{"compound": "amorphous InGaZnO4 of low density (4.75 g/cm³)", "system": "O atom (bonded to 2 In and 1 Zn; 3.18 Å from the defect) at an O vacancy holding one H (charge -1; as H on metal; the missing O was bonded to 1 In, 1 Ga and 1 Zn; nearest metals Zn at 1.6 Å, Ga at 2.0 Å, In at 2.5 Å, Ga at 3.2 Å and Zn at 3.7 Å)", "method": "r2SCAN", "remark": "not checked against measurements; a learned potential made the glass; metals trap two of the electrons, and in HSE06 such forms are almost never as stable as charge +1; without the cell's charged background, about 0.2 eV higher per unit of positive charge; with the core hole its sign may differ", "initial-state ΔBE(O 1s) vs. the O mean in the defect-free film [eV]": -0.64, "initial-state O 1s core-level binding energy shift relative to the same atom in the defect-free structure [eV]": -0.35}